First-principles data

## K2SrTa2O7 (space group I4/mmm), at 12 GPa
DFT-r2SCAN results
lattice constant a: 3.897 Å
lattice constant c: 20.82 Å
density: 6.720 g/cm³
mean distance to the nearest neighbour: 2.076 Å
shortest distance from K to its first shell of neighbours: 2.478 Å
longest distance from K to its first shell of neighbours: 2.906 Å
observed: K2SrTa2O7 (Ruddlesden-Popper type, I4/mmm) at ambient pressure: a = 3.977, c = 21.706 Å

## rhombohedral InCsBr2 (space group No. 166), +2.25% biaxial strain in the (0001) plane
DFT-r2SCAN results
lattice constant a: 5.066 Å
lattice constant c: 23.05 Å
density: 3.963 g/cm³
mean distance to the nearest neighbour: 3.445 Å
shortest distance from In to its first shell of neighbours: 3.386 Å
longest distance from In to its first shell of neighbours: 3.386 Å

## orthorhombic W3TaB4 (space group No. 25)
DFT-r2SCAN results
lattice constant a: 3.098 Å
lattice constant b: 3.194 Å
lattice constant c: 8.529 Å
density: 15.26 g/cm³
mean distance to the nearest neighbour: 2.099 Å

## tetragonal Zn2Ni3CoSc6 (space group No. 107), -0.8% biaxial strain in the (001) plane
DFT-r2SCAN results
lattice constant a: 4.468 Å
lattice constant c: 19.52 Å
density: 5.415 g/cm³
mean distance to the nearest neighbour: 2.734 Å
shortest distance from Zn to its first shell of neighbours: 2.853 Å
longest distance from Zn to its first shell of neighbours: 3.340 Å

## tetragonal Zn4Au2Pt3Rh3 (space group No. 139), -1.6% uniaxial strain along [001]
DFT-r2SCAN results
lattice constant a: 4.241 Å
lattice constant c: 19.31 Å
density: 14.81 g/cm³
mean distance to the nearest neighbour: 2.615 Å
shortest distance from Rh to its first shell of neighbours: 2.574 Å
longest distance from Rh to its first shell of neighbours: 2.999 Å

## orthorhombic AlCo3Ti2 (space group No. 65)
DFT-r2SCAN results
lattice constant a: 4.147 Å
lattice constant b: 12.44 Å
lattice constant c: 2.951 Å
density: 6.531 g/cm³
mean distance to the nearest neighbour: 2.527 Å

## GeGaSbSe (space group P3m1)
r2SCAN+D3(BJ) results
lattice constant a: 3.956 Å
lattice constant c: 8.052 Å
density: 5.221 g/cm³
mean distance to the nearest neighbour: 2.488 Å

## rhombohedral Cd4Se3Te (space group No. 160)
DFT-r2SCAN results
lattice constant a: 4.413 Å
lattice constant c: 43.23 Å
density: 5.564 g/cm³
mean distance to the nearest neighbour: 2.675 Å